1. orthorhombic CsCdP3O9 [Pnma], C-on-O substitution, 4c site (0.29, 0.25, 0.32): HSE06 hybrid DFT E(+2/0) - E_VBM 2.60 eV, E_CBM - E(+2/0) 3.82 eV, E(0/-1) - E_VBM 2.87 eV, E_CBM - E(0/-1) 3.55 eV, E(-1/-2) - E_VBM 5.39 eV, E_CBM - E(-1/-2) 1.03 eV
2. monoclinic HfO2 [P21/c], Mg on Hf's site next to Nb on Hf's site: r2SCAN meta-GGA (remark: the host may rearrange around Mg_Hf–Nb_Hf(+1)) E(+1/-1) - E_VBM 0.28 eV